Relaxed structures from a DFT study of Ge on B's site at the As core of the 90° Shockley partial in BAs (F-43m)

They can include metastable forms and reference structures, such as a clean host or a free molecule. Learned potentials proposed many of the starting structures, and made any amorphous part.

The defect in the dipole's cell (As288B287Ge, charge -2, net moment 1 μB), relaxed in r2SCAN:
576
Lattice="16.5858 -16.6472 0.0114 18.557 16.6472 -0.0169 0 0 13.5337" pbc="T T T"
As 17.342 -14.205 0.032
B 19.249 -13.497 0.029
As 13.307 -11.426 0.014
As 19.157 -11.427 0.019
B 15.253 -10.73 0.018
B 21.07 -10.71 0.012
As 9.286 -8.675 0.007
As 21.033 -8.662 0.008
As 15.209 -8.649 0.014
B 17.163 -7.964 0.014
As 17.173 -5.89 0.014
B 24.898 -5.316 0.001
B 7.255 -5.172 0.008
B 13.261 -5.171 0.009
B 19.131 -5.208 0.012
As 24.898 -3.301 0.009
As 30.63 -3.193 0.005
As 7.188 -3.079 0.004
As 13.336 -3.085 0.012
As 19.206 -3.135 0.016
B 21.168 -2.46 0.013
B 3.217 -2.431 0.03
B 15.347 -2.414 0.015
As 21.338 -0.382 0.029
As 32.368 -0.359 0.006
As 15.563 -0.339 0.029
B 23.306 0.245 0.041
B 17.547 0.348 0.019
B 30.416 0.335 0.01
As 23.743 2.311 0.008
As 17.79 2.421 0.015
As 30.026 2.413 0.004
As 6.495 2.488 0.009
As 12.061 2.555 0.024
B 19.784 3.109 0.016
B 31.965 3.143 0.006
B 13.997 3.182 0.009
As 14.074 5.233 0.003
As 19.891 5.186 0.009
B 16.018 5.907 0.005
B 21.878 5.864 0.009
B 27.86 5.852 -0.008
As 16.05 7.968 0.003
As 21.907 7.952 0.005
B 23.877 8.647 0
B 12.187 8.652 -0.007
B 17.992 8.662 0.003
As 12.173 10.695 -0.011
As 17.974 10.733 0.004
As 23.858 10.746 0
B 14.095 11.397 -0.005
B 19.914 11.431 0.004
As 19.84 13.507 0.009
B 15.939 14.19 0.001
As 3.006 -0.338 0.08
B 1.019 0.355 0.056
B 6.744 0.393 0.082
B 11.598 0.572 0.299
B 9.948 0.568 0.995
As 9.327 2.543 1.527
B 10.278 -5.123 1.649
As 10.3 -3.005 1.591
Ge 27.385 0.224 1.612
B 7.365 5.969 1.642
As 14.423 -14.207 1.72
B 16.346 -13.499 1.721
As 16.245 -11.427 1.712
As 22.043 -11.398 1.694
B 12.302 -10.729 1.707
B 18.176 -10.734 1.709
As 18.133 -8.665 1.705
As 12.26 -8.64 1.698
As 23.93 -8.648 1.675
B 8.293 -7.965 1.702
B 20.069 -7.975 1.702
B 25.875 -7.996 1.688
B 14.225 -7.949 1.708
As 25.864 -5.966 1.692
As 14.233 -5.863 1.709
As 20.075 -5.917 1.703
As 8.289 -5.84 1.694
B 22.013 -5.25 1.695
B 27.788 -5.261 1.683
B 16.21 -5.188 1.709
As 22.07 -3.197 1.702
As 27.754 -3.205 1.676
As 4.244 -3.106 1.722
As 16.286 -3.111 1.715
B 23.996 -2.561 1.702
B 29.673 -2.523 1.698
B 6.199 -2.366 1.733
B 12.38 -2.352 1.685
B 18.27 -2.428 1.712
As 24.195 -0.524 1.72
As 29.642 -0.457 1.71
As 18.45 -0.353 1.725
B 20.432 0.329 1.722
B 14.684 0.366 1.73
B 33.252 0.353 1.716
As 14.896 2.442 1.703
As 20.738 2.396 1.706
As 3.647 2.453 1.714
As 26.948 2.533 1.682
B 16.859 3.127 1.705
B 22.79 3.056 1.703
B 28.985 3.124 1.695
B 5.522 3.194 1.692
B 11.177 3.31 1.683
As 22.863 5.148 1.696
As 16.963 5.199 1.698
As 28.902 5.202 1.691
As 11.204 5.313 1.687
B 24.868 5.815 1.688
B 13.14 5.944 1.689
B 18.928 5.889 1.698
As 24.882 7.943 1.687
As 13.154 7.982 1.686
As 18.964 7.966 1.695
B 15.086 8.666 1.691
B 20.925 8.658 1.695
As 15.065 10.723 1.691
As 20.909 10.742 1.696
B 16.989 11.427 1.694
B 22.863 11.453 1.694
As 16.916 13.497 1.696
B 18.831 14.202 1.699
As 18.631 16.295 1.712
As 12.721 -0.281 1.769
B 3.973 0.374 1.782
As 6.038 -0.267 1.875
As 9.843 -0.236 3.03
B 8.351 3.278 3.249
B 9.401 -2.298 3.292
As 8.332 5.3 3.311
As 17.338 -14.205 3.416
B 19.247 -13.494 3.414
As 13.305 -11.43 3.402
As 19.155 -11.428 3.402
B 15.252 -10.733 3.404
B 21.073 -10.724 3.394
As 9.284 -8.675 3.395
As 15.21 -8.653 3.399
As 21.034 -8.67 3.391
B 17.163 -7.967 3.398
B 22.964 -7.986 3.376
B 11.256 -7.945 3.386
As 17.175 -5.892 3.398
As 22.958 -5.949 3.385
As 11.256 -5.829 3.371
B 24.897 -5.317 3.386
B 13.25 -5.155 3.401
B 19.132 -5.207 3.396
B 7.307 -5.113 3.396
As 24.903 -3.299 3.387
As 30.622 -3.188 3.401
As 13.302 -3.061 3.411
As 19.21 -3.135 3.4
As 7.296 -2.976 3.394
B 26.81 -2.605 3.4
B 21.17 -2.46 3.396
B 3.197 -2.435 3.406
B 15.329 -2.406 3.411
As 21.355 -0.384 3.411
As 32.355 -0.359 3.423
As 2.973 -0.342 3.429
B 23.331 0.241 3.41
B 30.397 0.333 3.429
B 0.993 0.355 3.417
B 11.784 0.398 3.444
B 17.529 0.35 3.428
As 23.746 2.31 3.396
As 17.789 2.423 3.399
As 30.022 2.412 3.395
As 12.024 2.485 3.371
As 6.473 2.557 3.397
B 25.863 2.984 3.412
B 13.973 3.145 3.39
B 19.784 3.112 3.393
B 31.962 3.14 3.393
As 25.859 5.118 3.397
As 14.062 5.212 3.381
As 19.894 5.19 3.388
B 16.011 5.895 3.387
B 21.883 5.87 3.383
B 27.859 5.853 3.385
B 10.252 5.972 3.37
As 10.25 7.995 3.376
As 16.044 7.962 3.383
As 21.915 7.963 3.382
B 12.187 8.659 3.371
B 17.987 8.657 3.386
B 23.892 8.665 3.378
As 12.171 10.7 3.366
As 17.968 10.73 3.385
As 23.886 10.779 3.379
B 14.093 11.402 3.384
B 19.906 11.427 3.386
As 19.827 13.503 3.389
B 15.934 14.193 3.39
As 15.532 -0.332 3.451
As 26.478 -0.596 3.575
B 6.928 0.562 3.699
B 8.571 0.558 4.406
As 9.191 2.523 4.928
As 10.287 -3.005 5.043
B 7.371 5.952 5.029
As 14.412 -14.213 5.112
B 16.34 -13.505 5.109
As 16.242 -11.431 5.099
As 22.04 -11.392 5.092
B 12.288 -10.746 5.09
B 18.175 -10.735 5.095
As 12.254 -8.652 5.08
As 18.133 -8.665 5.091
As 23.932 -8.657 5.061
B 8.289 -7.967 5.086
B 14.221 -7.957 5.088
B 20.071 -7.974 5.085
B 25.87 -7.992 5.077
As 25.861 -5.966 5.08
As 14.233 -5.871 5.087
As 20.078 -5.914 5.087
As 8.288 -5.846 5.085
B 27.797 -5.306 5.076
B 16.211 -5.194 5.09
B 22.018 -5.244 5.08
B 10.271 -5.124 5.067
As 27.771 -3.278 5.067
As 22.07 -3.191 5.088
As 4.224 -3.125 5.088
As 16.293 -3.117 5.093
B 24.008 -2.577 5.089
B 29.638 -2.498 5.082
B 6.157 -2.371 5.085
B 18.276 -2.429 5.092
B 12.33 -2.346 5.124
As 24.209 -0.546 5.118
As 18.469 -0.354 5.102
As 29.452 -0.41 5.09
B 20.44 0.333 5.093
B 27.515 0.282 5.094
B 33.247 0.35 5.122
B 3.852 0.369 5.13
As 27.001 2.328 5.082
As 14.88 2.442 5.093
As 20.73 2.403 5.081
As 3.643 2.458 5.095
B 16.854 3.123 5.088
B 22.764 3.072 5.068
B 28.965 3.089 5.087
B 5.525 3.212 5.094
B 11.128 3.18 5.058
As 11.176 5.24 5.058
As 16.961 5.198 5.081
As 22.854 5.161 5.073
As 28.886 5.175 5.078
B 24.852 5.848 5.071
B 13.12 5.907 5.068
B 18.928 5.885 5.08
As 13.143 7.959 5.062
As 18.963 7.962 5.077
As 24.874 7.957 5.07
B 15.08 8.65 5.072
B 20.923 8.651 5.076
As 15.064 10.709 5.071
As 20.904 10.734 5.075
B 16.988 11.422 5.077
B 22.856 11.439 5.072
As 16.917 13.495 5.081
B 18.835 14.2 5.086
As 18.645 16.294 5.109
As 5.802 -0.288 5.176
As 12.487 -0.257 5.246
B 14.564 0.373 5.154
As 8.676 -0.266 6.408
As 26.634 -0.597 6.636
B 9.132 -2.328 6.667
B 25.817 3.002 6.729
B 8.348 3.257 6.661
As 25.845 5.12 6.746
As 8.323 5.284 6.715
B 10.25 5.949 6.747
As 12.18 10.666 6.748
As 17.344 -14.206 6.801
B 19.25 -13.497 6.797
As 13.289 -11.447 6.787
As 19.159 -11.427 6.787
B 15.241 -10.74 6.789
B 21.071 -10.708 6.78
As 9.281 -8.684 6.779
As 15.203 -8.657 6.783
As 21.036 -8.658 6.776
B 11.254 -7.964 6.768
B 17.159 -7.967 6.783
B 22.967 -7.977 6.758
As 11.267 -5.856 6.752
As 17.173 -5.891 6.784
As 22.968 -5.938 6.767
B 24.906 -5.303 6.778
B 7.254 -5.171 6.775
B 13.258 -5.174 6.778
B 19.133 -5.205 6.781
As 24.927 -3.277 6.776
As 30.625 -3.198 6.767
As 7.188 -3.079 6.771
As 13.334 -3.087 6.78
As 19.209 -3.131 6.786
B 26.844 -2.609 6.751
B 3.216 -2.432 6.796
B 15.345 -2.415 6.783
B 21.173 -2.449 6.78
As 21.349 -0.373 6.783
As 32.299 -0.375 6.811
As 3.006 -0.34 6.846
As 15.563 -0.339 6.799
B 17.547 0.348 6.788
B 23.323 0.282 6.781
B 30.293 0.295 6.814
B 1.017 0.354 6.824
B 6.745 0.392 6.848
As 23.718 2.345 6.751
As 17.791 2.421 6.781
As 29.987 2.371 6.789
As 6.495 2.487 6.775
As 12.062 2.555 6.79
B 19.786 3.109 6.777
B 31.937 3.12 6.786
B 13.997 3.182 6.775
As 14.075 5.233 6.767
As 19.891 5.186 6.773
B 27.841 5.837 6.763
B 16.019 5.908 6.77
B 21.877 5.863 6.77
As 10.249 7.979 6.751
As 16.049 7.969 6.767
As 21.906 7.951 6.768
B 12.192 8.633 6.754
B 23.875 8.648 6.766
B 17.992 8.661 6.768
As 17.973 10.732 6.768
As 23.858 10.746 6.765
B 14.093 11.391 6.757
B 19.913 11.429 6.77
As 19.838 13.505 6.775
B 15.931 14.185 6.771
B 11.598 0.572 7.066
B 9.948 0.567 7.761
As 9.328 2.542 8.293
As 23.931 -8.65 8.442
B 27.803 -5.331 8.446
B 10.277 -5.124 8.416
As 27.801 -3.312 8.428
As 10.299 -3.006 8.358
B 26.17 0.275 8.386
As 26.736 2.299 8.438
B 7.365 5.967 8.409
As 14.421 -14.217 8.485
B 16.344 -13.501 8.487
As 16.244 -11.429 8.479
As 22.045 -11.398 8.461
B 12.259 -10.785 8.475
B 18.178 -10.731 8.476
As 12.236 -8.673 8.466
As 18.138 -8.66 8.472
B 8.289 -7.966 8.47
B 14.21 -7.969 8.475
B 20.078 -7.963 8.469
B 25.872 -8.003 8.457
As 25.867 -5.976 8.46
As 14.224 -5.875 8.475
As 20.09 -5.899 8.47
As 8.288 -5.84 8.461
B 16.205 -5.195 8.476
B 22.037 -5.22 8.462
As 22.102 -3.152 8.468
As 4.244 -3.107 8.488
As 16.283 -3.114 8.482
B 29.693 -2.563 8.478
B 24.055 -2.493 8.462
B 6.199 -2.367 8.499
B 12.379 -2.352 8.452
B 18.269 -2.429 8.479
As 18.455 -0.353 8.492
As 24.199 -0.409 8.486
As 12.72 -0.281 8.537
B 20.447 0.334 8.486
B 33.244 0.343 8.481
B 3.978 0.374 8.546
B 14.682 0.367 8.498
As 14.896 2.444 8.47
As 20.735 2.403 8.473
As 3.65 2.453 8.48
B 28.878 2.968 8.464
B 16.86 3.127 8.472
B 22.777 3.068 8.469
B 5.524 3.194 8.458
B 11.178 3.308 8.45
As 28.832 5.109 8.46
As 16.963 5.2 8.464
As 22.857 5.157 8.464
As 11.205 5.31 8.454
B 24.86 5.827 8.455
B 13.142 5.938 8.456
B 18.929 5.888 8.465
As 24.877 7.947 8.455
As 13.158 7.973 8.452
As 18.964 7.965 8.462
B 15.087 8.663 8.457
B 20.925 8.655 8.461
As 15.067 10.719 8.456
As 20.909 10.74 8.462
B 16.991 11.422 8.46
B 22.863 11.452 8.461
As 16.915 13.49 8.462
B 18.829 14.198 8.464
As 18.627 16.291 8.474
As 29.455 -0.532 8.565
As 6.04 -0.267 8.64
As 9.842 -0.236 9.796
As 27.139 -0.597 9.902
B 8.352 3.277 10.016
B 22.975 -7.97 10.14
As 22.979 -5.923 10.15
As 11.253 -5.834 10.135
B 24.923 -5.271 10.146
As 24.95 -3.225 10.148
B 26.89 -2.6 10.112
B 9.4 -2.298 10.059
As 30.008 2.365 10.145
As 12.025 2.484 10.139
B 31.948 3.124 10.148
As 8.333 5.298 10.078
B 27.842 5.838 10.15
B 10.252 5.968 10.137
As 10.252 7.99 10.143
B 12.193 8.642 10.142
B 23.89 8.667 10.147
As 12.183 10.674 10.137
As 23.885 10.78 10.147
As 17.345 -14.204 10.178
B 19.252 -13.491 10.178
As 13.294 -11.446 10.164
As 19.16 -11.424 10.167
B 15.245 -10.739 10.167
B 21.078 -10.717 10.159
As 9.28 -8.684 10.158
As 15.206 -8.659 10.164
As 21.043 -8.659 10.157
B 11.249 -7.952 10.151
B 17.161 -7.968 10.163
As 17.176 -5.892 10.163
B 13.246 -5.159 10.167
B 19.134 -5.204 10.161
B 7.306 -5.112 10.163
As 30.636 -3.209 10.177
As 13.3 -3.063 10.177
As 19.213 -3.131 10.164
As 7.295 -2.975 10.161
B 21.177 -2.45 10.162
B 3.198 -2.436 10.172
B 15.327 -2.407 10.177
As 21.369 -0.375 10.185
As 32.36 -0.372 10.179
As 2.979 -0.342 10.189
As 15.532 -0.332 10.216
B 23.364 0.29 10.196
B 30.404 0.289 10.184
B 1.005 0.354 10.172
B 11.784 0.398 10.211
B 17.531 0.351 10.193
As 17.79 2.424 10.168
As 23.73 2.351 10.185
As 6.473 2.556 10.164
B 25.823 2.999 10.164
B 13.974 3.146 10.158
B 19.787 3.112 10.165
As 25.848 5.118 10.159
As 14.063 5.212 10.15
As 19.893 5.19 10.158
B 16.011 5.895 10.155
B 21.882 5.869 10.156
As 16.044 7.961 10.151
As 21.914 7.963 10.152
B 17.988 8.655 10.153
As 17.969 10.727 10.152
B 14.101 11.386 10.158
B 19.907 11.425 10.153
As 19.829 13.501 10.154
B 15.942 14.183 10.158
B 6.928 0.561 10.466
B 8.57 0.558 11.174
B 27.537 0.271 11.679
As 9.191 2.523 11.695
As 12.255 -8.652 11.843
As 23.935 -8.654 11.826
B 8.29 -7.967 11.85
B 20.072 -7.973 11.849
B 25.872 -7.987 11.837
As 25.866 -5.959 11.84
As 8.288 -5.845 11.85
B 27.804 -5.306 11.832
B 22.019 -5.244 11.843
B 10.271 -5.124 11.832
As 27.787 -3.278 11.821
As 22.069 -3.194 11.849
As 10.287 -3.005 11.809
As 27.006 2.321 11.797
B 28.973 3.085 11.833
B 11.128 3.18 11.826
As 11.176 5.239 11.826
As 16.961 5.198 11.849
As 28.889 5.173 11.836
B 24.853 5.847 11.837
B 13.12 5.908 11.84
B 18.928 5.885 11.849
B 7.372 5.954 11.793
As 13.144 7.959 11.838
As 18.963 7.962 11.846
As 24.874 7.956 11.839
B 15.082 8.647 11.844
B 20.923 8.651 11.845
As 15.068 10.704 11.845
As 20.904 10.735 11.843
B 16.991 11.419 11.845
B 22.856 11.439 11.84
As 16.924 13.491 11.848
As 14.422 -14.213 11.864
B 16.346 -13.502 11.868
As 16.245 -11.429 11.86
As 22.041 -11.39 11.858
B 12.291 -10.745 11.851
B 18.177 -10.734 11.859
As 18.135 -8.664 11.855
B 14.222 -7.957 11.852
As 14.234 -5.871 11.851
As 20.079 -5.914 11.851
B 16.212 -5.193 11.854
As 4.224 -3.125 11.855
As 16.294 -3.117 11.857
B 24.004 -2.569 11.853
B 29.656 -2.501 11.858
B 6.157 -2.371 11.851
B 18.277 -2.429 11.856
B 12.33 -2.346 11.89
As 24.173 -0.543 11.908
As 18.471 -0.354 11.865
As 29.504 -0.405 11.878
As 5.802 -0.288 11.943
B 20.445 0.333 11.867
B 3.851 0.369 11.895
B 14.564 0.373 11.92
B 33.286 0.351 11.86
As 14.88 2.442 11.86
As 20.732 2.404 11.86
As 3.643 2.459 11.86
B 16.854 3.123 11.856
B 22.767 3.073 11.867
B 5.526 3.213 11.86
As 22.854 5.161 11.853
B 18.841 14.2 11.851
As 18.667 16.296 11.861
As 12.487 -0.257 12.012
As 26.473 -0.611 13.154
As 8.675 -0.266 13.176
B 9.132 -2.328 13.434
B 8.348 3.259 13.428
B 11.261 -7.956 13.532
B 22.964 -7.983 13.522
As 11.27 -5.851 13.516
As 22.959 -5.948 13.532
B 26.803 -2.605 13.471
B 25.867 2.978 13.488
As 25.86 5.116 13.507
As 8.323 5.286 13.481
B 10.25 5.954 13.513
As 10.249 7.986 13.515
